According to r²SCAN, O-deficient site (V_O) with 2 H added, close to the monoclinic HfO2(001)/a-SiO2 interface (2.5 Å from interface 1 in m-HfO2) (remark: one site in one model; not checked against measurements) has a binding energy (positive if bound) relative to 2 separate atoms of interstitial H 4.7 Å into the monoclinic HfO2 (Fermi level at mid-gap of monoclinic HfO2) of 2.07 eV and a binding energy (positive if bound) relative to 2 separate atoms of interstitial H 4.7 Å into the monoclinic HfO2 (Fermi level at the CBM of monoclinic HfO2) of 1.11 eV.